Calculated properties

zinc-blende ZnS (F-43m), at 6 GPa by GW (G0W0 from PBEsol) -> computed smallest direct gap 3.437 eV; vs measured: ZnS (sphalerite, F-43m) at ambient pressure: band gap 3.67 eV
Al3Ga4As7 (Cm), Cm atomic arrangement with 52% mixed pairs by GFN1-xTB (tight binding) -> energy relative to the Cm order with 48% unlike pairs -1.308 meV/atom
ZnCu2Ni (P4/mmm), at 4.5 GPa by PBE -> computed band gap 0.00 eV
Ni4SiGe3 (Pmn21), +2% uniaxial strain along [001] by PET-OMat-S (machine-learned potential) -> energy relative to the unstrained cell 1.565 meV/atom, uniaxial stress, positive in tension 1.894 GPa
Sn8AuPd (C222) by PET-OMat-S (machine-learned potential) (remark: without LO-TO splitting) -> highest zone-center phonon 148 cm⁻¹
Zn5PbSe3Te3 (P3m1) by PET-OMAD-S+D3(BJ) (machine-learned potential) -> formation energy -0.36 eV per atom
monoclinic TcO2 by optB86b-vdW -> formation energy -1.67 eV per atom; vs measured: formation enthalpy -103.4 kcal/mol (298 K)
Zr2Sc2O7 (Fd-3m) by SevenNet-0 (machine-learned potential) -> shear modulus (Hill average) 68.72 GPa, Young's modulus (Hill average) 182.3 GPa, elastic constant C11 314.3 GPa, elastic constant C12 104.9 GPa, elastic constant C44 51.51 GPa